When Si substituting for Ti at the coincidence interface of C54 TiSi2(001) with bcc Ta(110) (one antisite atom per 1.18 nm², matched at 6:15 surface cells, rotated by 10.7°, Ta strained by 1.6% and 0.2%, with a the shortest axis and c the longest) is calculated with RPBE (remark: the same calculation in r2SCAN missed its lab check; an idealized interface, with no sites tried inside the Ta; the conductor would break within itself first), the Rice-Wang change in the work of separation per antisite atom, antisite on the Ta fracture surface (negative if embrittling) is -0.94 eV.